According to DFT-r2SCAN, a substitutional Mn impurity at the Hf site in HZO (#2) (ordered alloy) has a nearest-neighbour Mn–O distance, charge state +2 of 1.78 Å, a displacement of Mn from the lattice site in charge state +2 of 0.28 Å, a nearest-neighbour Mn–O distance, charge state +1 of 1.85 Å, a displacement of Mn from the lattice site in charge state +1 of 0.31 Å, a nearest-neighbour Mn–O distance, charge state -2 of 2.07 Å and a displacement of Mn from the lattice site in charge state -2 of 0.08 Å.